ZnO (P6₃mc), wurtzite structure, under a constant hydrostatic tension of 2 GPa, in shear on (0001) along [1-100], other stresses relaxed, stress and strain counted from the hydrostatic state by r²SCAN => ΔV/V0 at shear strain γ = 1.4% 0.0 %, ΔV/V0 at shear strain γ = 3.5% -0.1 %, ΔV/V0 at shear strain γ = 7% -0.2 %, ΔV/V0 at shear strain γ = 10.5% -0.5 %, ΔV/V0 at shear strain γ = 14% -0.9 %, ΔV/V0 at shear strain γ = 17.5% -1.4 %
Al₃GaP₄ (P-43m), Se_P center, an ordered alloy by r²SCAN => Bader charge of the Se atom in charge state +1 -1.41 e